With r²SCAN+rVV10, we obtain for Rb2Y2PaS6 (C2/m) an average partial charge on rubidium by Bader partitioning of 0.82 e, an average partial charge on yttrium by Bader partitioning of 2.03 e, an average partial charge on protactinium by Bader partitioning of 2.24 e and an average partial charge on sulfur by Bader partitioning of -1.33 e.
Calculations on K2PtCl6-type rubidium hexachlorotitanate with r²SCAN+rVV10 yield an average partial charge on rubidium by Bader partitioning of 0.88 e, an average partial charge on titanium by Bader partitioning of 2.12 e and an average partial charge on chlorine by Bader partitioning of -0.65 e.
With r2SCAN, we obtain for Ni8Ga (I4/mmm) an average partial charge on nickel by Bader partitioning of -0.06 e and an average partial charge on gallium by Bader partitioning of 0.46 e.
With r2SCAN, we obtain for orthorhombic Ti₃Ru (Immm, #71) an average partial charge on titanium by Bader partitioning of 0.76 e and an average partial charge on ruthenium by Bader partitioning of -2.28 e.
With r2SCAN, we obtain for monoclinic Sc₈Ni₂Rh (C2/m, #12) an average partial charge on scandium by Bader partitioning of 1.23 e, an average partial charge on nickel by Bader partitioning of -3.11 e and an average partial charge on rhodium by Bader partitioning of -3.66 e.
With r²SCAN+rVV10, we obtain for monoclinic C₁₃H₈AuN₃S₂ (C2, #5) an average partial charge on gold by Bader partitioning of 0.77 e, an average partial charge on carbon by Bader partitioning of 0.14 e, an average partial charge on nitrogen by Bader partitioning of -1.32 e, an average partial charge on hydrogen by Bader partitioning of 0.10 e and an average partial charge on sulfur by Bader partitioning of 0.29 e.
With r2SCAN, we obtain for orthorhombic Rh₅Pt₆Zn (Immm, #71) an average partial charge on rhodium by Bader partitioning of 0.17 e, an average partial charge on platinum by Bader partitioning of -0.26 e and an average partial charge on zinc by Bader partitioning of 0.72 e.
With r²SCAN+rVV10, we obtain for tetragonal AgPb₄O₄Cl (P4/n, #85) an average partial charge on silver by Bader partitioning of 0.57 e, an average partial charge on lead by Bader partitioning of 1.25 e, an average partial charge on oxygen by Bader partitioning of -1.21 e and an average partial charge on chlorine by Bader partitioning of -0.72 e.